Computed values

Formula & Space group & Functional & Remark & E_form [eV per atom] & lab value \\
\hline
cubic magnesium tin nitride Mg4SnN4 & P-43m & PET-OMAD-S (machine-learned potential) & - & -0.4 & - \\
hexagonal Ni2TeSe & P-6m2 & revTPSS & doubtful: it includes the strain energy of another functional's geometry & -0.2 & - \\
zincblende AlN & - & r²SCAN+rVV10 & - & -1.7 & AlN (P63mc): formation enthalpy -76.5 kcal/mol, or -1.66 eV/atom (298 K) \\
tetragonal manganese cadmium telluride Mn5CdTe & P4/mmm & DFT (PBEsol) & - & 0.4 & - \\